DFT results

Formula; Space group; Theory; Result
HfZr2MoN4; P-6m2; PBEsol; "density of states N(E) averaged over approximately EF ± 0.2 eV 0.513 states/eV per atom; G_Hill 123.7 GPa; VRH Young's modulus 324.4 GPa; C11 463.2 GPa; C12 206.8 GPa; C13 178.3 GPa"
barium yttrium oxide (BaY2O4); Fd-3m, No. 227; LDA; me* 0.43 mₑ